DFT results

At the DD-PBE0 on HSE06 geometries level, a Mn–P defect pair (Mn(Ga)–P(N)) in wurtzite GaN (P63mc) (charge +1, spin 3/2, about Cs symmetry, nucleus: Ga with 4 N at 1.93 to 1.98 Å, 3.28 Å from the atom with the most spin, mean of 2 alike) shows a nuclear quadrupole coupling constant (NQCC) of gallium-69 of 10.4 MHz and a Voronoi atomic spin population ρ of 0.011 electrons.
At the r²SCAN on HSE06 geometries level, a Li–N defect pair (Li(Ga)–N(O)) in β-Ga2O3 (C2/m) (charge +2, spin 1/2, on the Ga site with 4 O at a mean 1.84 Å and the O site with 3 Ga at a mean 1.87 Å, about C1 symmetry, nucleus: Ga with 4 O at 1.83 to 1.88 Å, 5.49 Å from the atom with the most spin) shows a nuclear quadrupole coupling constant (NQCC) of gallium-69 of 14.3 MHz and a Voronoi atomic spin population ρ of 0.001 electrons.